{"compound": "hcp Ru (10-13)[1-210] symmetric tilt grain boundary containing Co", "system": "1 solute atom per 0.67 nm²", "method": "r²SCAN", "remark": "not checked against measurements; the host has moments that may be an artifact", "free-surface segregation energy, ΔE_seg^FS, relative to substitutional solute in bulk Ru, with the solute where cleavage leaves it (negative = segregation favored) [eV]": -0.73}